(001) superlattice composed of the perovskites CaTiO3 and CaZrO3, P21 structure at zero stress, 1 + 1 cation planes per period, a ≤ b (pseudocubic) / PBEsol on r2SCAN+rVV10 geometries (remark: not checked against measurements) / mean Born effective charge of Ca along a: 2.39 e / mean Born effective charge of Ca along b: 2.46 e / mean Born effective charge of Ca along c: 2.43 e / mean Born effective charge of Ti along a: 6.10 e / mean Born effective charge of Ti along b: 6.04 e / mean Born effective charge of Ti along c: 5.94 e